strontium rhodium arsenide SrRh2As2 (P3_221), using the SrRh2P2 cell parameters
functional: HSE12s
theoretical band gap: 0.28 eV